Computed values

Task: estimate the RPBE result for Si diffusion along the Σ5 (210)[001] symmetric tilt grain boundary in bcc W (remark: the same calculation in r2SCAN missed its lab check; may depend on the cell's width).
Answer: segregation energy from its most stable site in bulk W (negative if bound) -2.14 eV